Computed values

r2SCAN+rVV10 run on Ag2 Ge1 S2 Te1 (Cc, no. 9) finished: density = 5.42 g/cm³, energy above competing phases = 58 meV/atom, cohesive energy = 3.36 eV/atom
r2SCAN+rVV10 run on Ruddlesden-Popper Sr2HfO4 (I4/mmm) finished: density = 6.57 g/cm³, energy above competing phases = 29 meV/atom, cohesive energy = 6.63 eV/atom
r²SCAN run on Au1 Ni1 Zr1 (Pnma, no. 62) finished: density = 11.61 g/cm³, energy above competing phases = 63 meV/atom, cohesive energy = 5.06 eV/atom, states at Fermi level = 0.57 per eV per atom
r2SCAN+rVV10 run on Ca1 F6 Sn2 (P2₁/c, no. 14) finished: density = 4.45 g/cm³, energy above competing phases = 63 meV/atom, cohesive energy = 4.61 eV/atom
r²SCAN run on B6 Er2 Rh9 (P6/mmm, no. 191) finished: density = 9.69 g/cm³, energy above competing phases = -12 meV/atom, states at Fermi level = 0.17 per eV per atom
r2SCAN+rVV10 run on Fe4 Ni1 (Fmmm, no. 69) finished: density = 8.22 g/cm³, energy above competing phases = 36 meV/atom, cohesive energy = 4.94 eV/atom, states at Fermi level = 0.76 per eV per atom
r2SCAN+rVV10 run on In4 Se8 Sn1 (R3m, no. 160) finished: density = 5.74 g/cm³, energy above competing phases = 12 meV/atom, cohesive energy = 3.33 eV/atom
r²SCAN run on Os1 Pa1 (Cmcm, no. 63) finished: density = 16.59 g/cm³, energy above competing phases = -181 meV/atom, cohesive energy = 7.74 eV/atom, states at Fermi level = 0.67 per eV per atom
r2SCAN+U run on Al1 O8 Rb1 W2 (P-3m1, no. 164) finished: density = 5.01 g/cm³, energy above competing phases = 22 meV/atom
r²SCAN run on La31 Sc1 (Pm-3m, no. 221) finished: density = 5.98 g/cm³, cohesive energy = 3.93 eV/atom, states at Fermi level = 1.28 per eV per atom
r²SCAN run on Al2 Cu1 Nb1 (P4/mmm, no. 123) finished: density = 5.92 g/cm³, energy above competing phases = 39 meV/atom, cohesive energy = 4.77 eV/atom, states at Fermi level = 0.25 per eV per atom
r²SCAN run on hcp Tm finished: density = 9.18 g/cm³, states at Fermi level = 0.85 per eV per atom; vs experimental value: density 9.318 g/cm³ (hexagonal, 293 K)